{"compound": "hydroxylated (-111) surface of monoclinic HfO2 with 2.3 terminal and 2.3 bridging OH groups per nm²", "system": "surface Hf atom (bonded to 6 O, and to N of the adsorbate; 1.8 Å below the adsorbate-free surface's top heavy atom; one of 2 alike) beside the adsorbed product of the step O-H* + HfCp(NMe2)3 → O-Hf(NMe2)3* + CpH, coverage 0.76 × 10¹⁴ cm⁻²", "method": "r2SCAN on r2SCAN+rVV10 geometries", "remark": "the product may have lower forms", "ground-state QTAIM charge of Hf [e]": 2.64, "Q_Bader of Hf (final state, incl. core-hole charge) [e]": 2.76, "spread of the Hf 4f7/2 initial-state shifts across like atoms (highest minus lowest) [eV]": 0.08}